Calculations on the reaction O-H* + AlMe3 → O-AlMe2* + CH4 (AlMe3 = trimethylaluminium) at a full inhibitor layer of bis(dimethylamino)dimethylsilane (bound by SiMe2(NMe2)2 + H* → SiC4H12N* + C2H7N; 2.1 per nm²) on amorphous SiO₂ with 4.1 OH/nm² (1.45 nm² supercell) with ωB97M-V//r2SCAN+rVV10 (remark: not checked against measurements; one patch of a glass that a learned potential made; the slab has a lower form) yield a ΔE_TS (vs. separated reactants) of 0.02 eV, an energy barrier with respect to the adsorbed state of 1.31 eV, an E_TS(inhibited) − E_TS(uninhibited), each at its best site of 0.73 eV, an adsorbed-product state energy with respect to the isolated reactants of -1.78 eV and a reaction energy to the fully separated products, referenced to the separated reactants of -1.82 eV.